DFT results

1. clean GaAs(110), reaction Al(CH3)3(g) → Al(CH3)2* + CH3* (dissociative adsorption; Al(CH3)2 goes to the Ga atom and CH3 to the As atom) at two top atoms that face each other across a trough (bare Ga and bare As), 1.35 nm² cell: r2SCAN+rVV10 Bader charge of the reacting Ga atom at the transition state 0.13 e, Bader charge of the reacting As atom at the transition state -0.51 e, Bader charge of the reacting Al atom at the transition state 2.16 e, Bader charge of the reacting C atom at the transition state -0.22 e
2. clean GaP(001)-2×4 with mixed dimers, reaction PH2C(CH3)3(g) → PHC(CH3)3* + H* (dissociative adsorption; PHC(CH3)3 goes to the Ga atom and H to the P atom) at the two atoms of one dimer (bare Ga and bare P), 2.36 nm² cell: r2SCAN+rVV10 (remark: charges from the smooth valence density) Bader charge of the reacting Ga atom at the transition state 0.43 e, Bader charge of the reacting H atom at the transition state 0.04 e
3. GaN(10-10), with one NH2 on each top Ga and one H on each top N, reaction NH2* + N2H4 → NHNH2* + NH3 (surface group's replacement), 0.99 nm² cell: r2SCAN+rVV10 Bader charge of the reacting Ga atom at the transition state 1.73 e, Bader charge of the reacting H atom at the transition state 0.51 e